Simulation summary

Q: What does hybrid DFT (HSE06) give for a substitutional fluorine impurity at the oxygen site paired with a substitutional zirconium impurity at the hafnium site in monoclinic hafnium(IV) oxide (P2_1/c, no. 14) (charge 0, spin 1/2, on the O site with 3 Hf at a mean 2.08 Å, about C1 symmetry, nucleus: Hf with 7 O at 2.05 to 2.28 Å, 3.57 Å from the atom with the most spin) (remark: hardly checked against measurements for such a metal; the isotropic part lacks core polarization)?
A: The isotropic ¹⁷⁷Hf hyperfine coupling a is 8.69 MHz and the axial ¹⁷⁷Hf hyperfine coupling b (A∥ = a + 2b) is 0.32 MHz.